Q: What does r²SCAN give for Y3Cu4Ge4 (No. 71)?
A: The Fermi-level DOS projected onto Y 4d orbitals (per eV per Y atom) is 0.71, the Fermi-level DOS projected onto Cu 3d orbitals (per eV per Cu atom) is 0.11, the Fermi-level DOS projected onto Ge 4s orbitals (per eV per Ge atom) is 0.014 and the Fermi-level DOS projected onto Ge 4p orbitals (per eV per Ge atom) is 0.30.